DD-RSH-CAM predicts that Asᵢ in cubic MgZn₃Se₄ [#215] (atomically ordered alloy) has a dNN(As–Zn) at q = +1 of 2.37 Å and a dNN(As–Zn) at q = -1 of 2.38 Å.